Calculated properties

Q: What does HISS give for the Cl dopant at the O site of amorphous In-Ga-O with cation ratio In:Ga = 3:1 (site mean) (remark: a learned potential made the glass; not checked against measurements; a lower hop is often missed; one hop doesn't show how mobile it is)?
A: The lowest barrier to a single site-to-site hop of Cl, q = +1 is 1.35 eV.